First-principles data

compound & space group & method & theoretical widest band gap in the vicinity of the Fermi level [eV] & theoretical HOMO-LUMO energy gap ΔE$_{HL}$ [eV] \\
\hline
InAl$_4$P$_3$As$_2$ & #8 & PBE0 & 2.669 & 2.669 \\
GeSi$_2$N$_4$ & #11 & HSE06@PBE & 5.266 & 5.266 \\